Simulation summary

P-type transport in HoAgSn (space group P6_3mc, No. 186) was studied in r2SCAN + spin-orbit coupling (remark: The undoped crystal's own electrons and holes change the coefficient by 10 μV/K or more up to 10²⁰ per cm³ at 300 K, up to 10²⁰ at 600 K and up to 10²¹ at 900 K, and the second set's often at heavier doping and lower temperature too. Those values, of which some even have their sign reversed, hang on the overlap, and on giving electrons and holes the same relaxation time. r2SCAN can close a real gap. In the DFT code and without spin-orbit coupling, HSE06 gives these bands no gap), where its absolute Seebeck coefficient S(T = 900 K) at doping level N = 1e+18 cm⁻³ equals -31 μV K⁻¹, its absolute Seebeck coefficient S(T = 900 K) at doping level N = 1e+19 cm⁻³ equals -30 μV K⁻¹, its absolute Seebeck coefficient S(T = 900 K) at doping level N = 1e+20 cm⁻³ equals -29 μV K⁻¹ and its absolute Seebeck coefficient S(T = 900 K) at doping level N = 1e+21 cm⁻³ equals 18 μV K⁻¹.